Formula  Space group  System  Functional  Remark  Maximum zone-center phonon frequency (no LO-TO splitting) [1/cm]
Fe3GaAl2  P4/mmm  -  LDA  without LO-TO splitting  352
SrLa4Mg  P4/mmm  -  r2SCAN  without LO-TO splitting  186
BaYAlO4  Imma  -  SevenNet-0 (machine-learned potential)  without LO-TO splitting  622
rocksalt YN  -  under biaxial strain of -0.8% in the (110) plane  SOGGA  without LO-TO splitting  223
WCo4Al5  P4/mmm  -  PBEsol  without LO-TO splitting  411
ordered In0.25Ga0.75Sb0.5As0.5  P3m1  -  PET-OMAD-S (machine-learned potential)  without LO-TO splitting  240
ScTiPd  P-62m  -  PET-OMat-S (machine-learned potential)  without LO-TO splitting  270
CoPtNi2Al4  P4mm  -  SevenNet-0 (machine-learned potential)  without LO-TO splitting  325
Y2Zn2Pb  P4/mbm  -  PBEsol  without LO-TO splitting  220
Cd2GeO4  I-42d  -  MACE-MPA-0 (machine-learned potential)  without LO-TO splitting  688
TiRhAuSn  F-43m  -  HSE06  without LO-TO splitting  184
La2ScFeO6  P-6m2  -  SevenNet-0 (machine-learned potential)  without LO-TO splitting  651